With ωB97M-V//ωB97X-D3(BJ), we obtain for the abstraction reaction SiF4 + SiCl3 → SiF3 + SiCl3F in the gas phase (remark: this method missed its lab check on activation energies) an activation enthalpy at 298 K relative to the separated reactants on the doublet surface of 125.7 kJ mol⁻¹. With LAK on r2SCAN geometries, we obtain for an O atom (bonded to 4 In; 3.64 Å from the defect) at an O vacancy with one H 3.4 Å away (charge -1; as H on metal; the missing O was bonded to 3 In and 1 Zn; the metals nearest to the vacant site are In at 1.7 Å, In at 2.0 Å, In at 2.4 Å, In at 2.5 Å and Zn at 3.7 Å) in amorphous ternary oxide containing indium and zinc in a mole ratio of 5 to 1 (remark: such values missed their lab check; a learned potential made the glass; the structure isn't a minimum in HSE06; it may ionize in a larger cell; metals trap two of the electrons, and in HSE06 such forms are almost never as stable as charge +1) a ¹⁷O C_Q of -1.78 MHz. With HSE06 (partly with r2SCAN force constants) + T-matrix and Boltzmann transport, we obtain for a copper interstitial in α-alumina (defect charge +2, spin moment 1 μ_B, 1×10²⁰ defects per cm³, phonon-electron scattering not included) (remark: the same calculation in r2SCAN missed its lab check on dopants that give free carriers; the defect's scattering is probably a little low; leaves out scattering by the defect's spin or reorientation) a mean phonon scattering rate at 2 THz due solely to defect-induced IFC changes of 3.2 ns⁻¹, a mean phonon scattering rate at 3 THz due solely to defect-induced IFC changes of 20 ns⁻¹, a mean phonon scattering rate at 4 THz due solely to defect-induced IFC changes of 75 ns⁻¹, a mean phonon scattering rate at 6 THz due solely to defect-induced IFC changes of 190 ns⁻¹, a mean phonon scattering rate at 8 THz due solely to defect-induced IFC changes of 200 ns⁻¹ and a mean phonon scattering rate at 12 THz due solely to defect-induced IFC changes of 200 ns⁻¹. With r2SCAN+rVV10, we obtain for a 4-atom Mo cluster on hydroxylated monoclinic HfO2(-111), with 2.3 terminal OH and 2.3 bridging OH per nm² (lowest form found, unreacted with the surface) (remark: this method missed its lab check; the intact adatom is only metastable; rests on an intact structure that is metastable against reacting with the surface) an average adatom–adatom binding energy per atom of the cluster, isolated-adatom reference (positive = attractive) of 1.90 eV. With harmonic transition-state theory on RPBE//rev-vdW-DF2, we obtain for the reaction SiI2* → SiI* + I* on Si-terminated TaSi2(10-12) precovered with 15.7 Si per nm² (1.53 nm² cell) (remark: the surface itself rearranges; the layer rearranges into a lower form than its reference; the barrier may be too high, as the path starts above the reactants' lowest state; counts from the reactant's rearranged layer; the top may be too high, as its layer is in a higher form than the reactant's; the layer is metastable) a log10 k_fwd (s⁻¹) at 200 °C of 8.0, a log10 k_fwd (s⁻¹) at 300 °C of 8.8, a log10 k_fwd (s⁻¹) at 400 °C of 9.4 and a 300 °C reverse rate constant per site at unit coverages, log10(k/s⁻¹) of 6.8. Calculations on B on N's site at the perfect screw dislocation in BN (F-43m) (Burgers vector 1/2⟨110⟩, line along ⟨110⟩, lowest core structure found, one defect per 10.2 Å of line) with HSE06 on r2SCAN geometries (remark: the same calculation in r2SCAN missed its lab check in Si) yield a binding energy to the dislocation (positive = attractive) at a Fermi level 1.71 eV above the VBM of 3.94 eV and a binding energy to the dislocation (positive = attractive) at a Fermi level 4.51 eV above the VBM of 1.82 eV. Calculations on a carbon antisite on the silicon site next to silicon-site magnesium in 4H-silicon carbide (Si h site and Si k site, spin polarization 2 μB at q=0, 1 μB at q=-1, metastable atomic arrangement at q=-1) with DFT-r2SCAN (remark: the spin is unsure; this method missed its lab check) yield a (0/1−) CTL above the VBM of 0.49 eV and a (0/1−) CTL below the CBM of 2.12 eV. Calculations on a substitutional nitrogen atom next to a substitutional sulfur atom in silicon (charge 0, spin 1/2, about C3v symmetry, nucleus: Si with 1 S at 2.31 Å and 3 Si at 2.33 to 2.35 Å, with the most spin, mean of 3 alike) with DD-PBE0 on HSE06 geometries (remark: the cell is far too small for this state; sensitive to the k-mesh; the isotropic part lacks core polarization) yield a ²⁹Si isotropic hyperfine coupling constant of -15.2 MHz and a ²⁹Si anisotropic HFCC A_aniso (A∥ = A_iso + 2A_aniso) of -5.73 MHz. Calculations on the gas-phase dissociative electron attachment e⁻ + ScCl3(thf) → ScCl2(thf) + Cl⁻ (thf: tetrahydrofuran) with ωB97M-V//ωB97X-D3(BJ) (remark: not checked against measurements) yield an E_th (thermochemical, 0 K) of 1.63 eV. With DFT (LDA), we obtain for (Li, Ga)-codoped w-ZnO with Li on 16.7% and Ga on 16.7% of cation sites (fully relaxed, single Zn32Li8Ga8O48 SQS, single domain) (remark: the same calculation in r2SCAN+rVV10 missed its lab check) a piezoelectric tensor component d33 of 13.1 pm/V, a piezoelectric tensor component d31 of -6.2 pm/V, a piezoelectric tensor component d15 of -13.5 pm/V and a clamped-film piezoelectric coefficient d33,f along c of 7.00 pm/V. With harmonic transition-state theory on RPBE//rev-vdW-DF2, we obtain for the reaction cyclo[CH(Si)CHCHCHCH]* → (Cp)* + Si* on Mo/Si-terminated tetragonal MoSi2(110) a log10 k_fwd (s⁻¹) at 200 °C of 8.8, a log10 k_fwd (s⁻¹) at 300 °C of 9.6, a log10 k_fwd (s⁻¹) at 400 °C of 10.1 and a 300 °C reverse rate constant per site at unit coverages, log10(k/s⁻¹) of 10.4. Calculations on an O atom (bonded to 2 Ga and 1 Zn; 2.74 Å from the defect) at interstitial H (charge -1; as H on metal; nearest metals Ga at 1.6 Å, Ga at 2.3 Å, Ga at 2.5 Å, Ga at 2.7 Å and Ga at 3.0 Å) in amorphous phase of In-Ga-Zn-O with 2:3:1 cation stoichiometry with DFT-r2SCAN (remark: such values missed their lab check; a learned potential made the glass; usually not the lowest form at this charge) yield a ¹⁷O C_Q of 4.97 MHz and an asymmetry η_Q of the quadrupole coupling tensor of 0.26. Calculations on C on O's site with added F near the interface of amorphous Al2O3 on amorphous InGaZnO4 (2.8 Å into the amorphous InGaZnO4 from interface 1) with DFT-HSE06 (remark: one site in one model; shallow levels aren't counted; includes a wider rearrangement of the stack) yield a lowest-formation-energy charge state with the Fermi level at the valence band edge of amorphous InGaZnO4 of 5 e. With r2SCAN with HSE06 band edges, we obtain for bismuth-site indium in Aurivillius-phase strontium bismuth tantalate (Cmc21, #36) (dopant-favourable growth limit, (Δμ_In, Δμ_Bi) = (-2.98, -1.73) eV with respect to the elements) (remark: a lower state may be missing; not checked against measurements) a formation energy at the VBM for charge state -1 of 4.55 eV and a formation energy at the VBM for charge state -2 of 7.79 eV. With DFT-r2SCAN, we obtain for a molybdenum interstitial in orthorhombic titanium monosilicide (Pnma, #62) (remark: not checked against measurements; it pushes an atom of Si off its site) a Mo defect formation energy (reference: elemental bulk Mo) of 5.47 eV. With RPBE//rev-vdW-DF2, we obtain for hydrogen adatom on the Ir(111) surface precovered with 2.5 hfac per nm² (1.61 nm² cell, hfac: hexafluoroacetylacetonate) (remark: the same calculation in rev-vdW-DF2 missed its lab check on clean surfaces; the clean surface's cell may differ in width) a shift in adsorption energy vs. the clean surface (positive if weaker) of 0.12 eV. With r2SCAN+rVV10, we obtain for the reaction SiH3* → SiH2* + H* (decomposition of an adsorbed fragment; the group's H moves to a surface Al atom that is two bonds from its site, and its Si atom bonds to a surface As atom that is three or more bonds from its site) at two bonded surface atoms (Al-SiH3 and As-H) on otherwise clean AlAs(110) surface (1.36 nm² supercell) (remark: its k-points omit Γ, so the gap may be too wide) a highest occupied level of the slab relative to the vacuum level before the reaction of -5.92 eV and an energy of the slab's lowest unoccupied state relative to the vacuum level before reaction of -4.01 eV. With DFT-HSE06, we obtain for S_Si with additional H near the SiO2/Si(001) interface of model 3 (d_int = 3.7 Å (in Si, from interface #1)) (remark: one site in one model; one charge is only metastable; this method missed its lab check) an ε(+1/0) − E_VBM, Si of 1.19 eV and an ε(0/-1) − E_VBM, Si of 1.25 eV. With HISS, we obtain for an O vacancy with added 2 H near the interface of SiO2 on relaxed Si0.5Ge0.5(001) (0.0 angstroms inside the SiO2 (amorphous) from interface 1) (remark: one site in one model; not checked against measurements) an E_bind(2 H) referenced to free atoms, positive for binding, q = 0 for both initial and final states of 4.59 eV, an energy gained on binding 2 isolated hydrogen atoms, Fermi level at the VBM of Si0.5Ge0.5 of 4.59 eV, a binding energy relative to 2 atomic H (positive if bound), Fermi level at the center of the Si0.5Ge0.5 bandgap of 4.59 eV and an E_b relative to 2 isolated H atoms (E_b > 0 if bound), E_F at the conduction band minimum of Si0.5Ge0.5 of 4.59 eV. With optB88-vdW on rev-vdW-DF2 geometries, we obtain for an ordered monolayer of the phosphonic acid C6H7O3P (R-PO(OH)2 → RPO3* + H2, R = phenyl) on bare Al(111) surface (coverage 3.63 molecules nm⁻², 1 per surface cell) (remark: this kind of calculation missed its lab check; such changes were mostly too negative; noisy by about 0.05 eV; a thicker slab binds a little more weakly) a ΔWF upon coating of -1.19 eV. Calculations on gallium-site aluminum next to gallium-site boron in gallium nitride (charge +1, spin 1/2, about Cs symmetry, nucleus: N with 1 Al at 1.89 Å and 2 Ga at 1.94 Å, with the most spin) with DFT-HSE06 yield a principal component of A(¹⁴N) with the smallest absolute value of -8.23 MHz, an intermediate-magnitude principal value of the ¹⁴N hyperfine tensor of -8.74 MHz, a ¹⁴N HFC tensor principal value of greatest magnitude of 103 MHz and a core spin-polarisation contribution to the ¹⁴N Fermi contact term of -37.6 MHz. Calculations on Mn-doped zinc-blende ZnO (4.17% of cations replaced) (0 GPa, Zn46Mn2O48 quasirandom supercell, single configuration) with DFT (LDA) (remark: not checked against measurements) yield an energy relative to the wurtzite-type (B4) structure of 11.1 meV per formula unit. Calculations on the reaction Hf* + 4 F* + 3 Ga(NMe2)3(g) → Hf vacancy + HfF(NMe2)3(g) + 3 GaF(NMe2)2(g) at a top Hf atom (originally bonded to 6 F) on amorphous HfOF2 model (1.39 nm² surface cell) with RPBE//r2SCAN+rVV10 (remark: r2SCAN+rVV10 missed its lab check on which materials etch; one site of one small amorphous model) yield a total reaction energy per atom removed of 1.79 eV. With ωB97M-V/SMD//B3LYP-D4, we obtain for the first transition state in the aqueous cleavage of the Si-H bond of SiH(GeH3)(OH)-H (a cluster model of SiGe) by HF2⁻ (3 further explicit waters, etchant at 1 mol/L, associative path; at this point: Si-F forms) a WBI of the Si–H bond to the leaving group of 0.90, a central Si atomic charge (IAO) of 0.92 e, a leaving-hydrogen IAO charge of -0.17 e and a Wiberg bond order (WBO) of the forming silicon–fluorine bond of 0.15.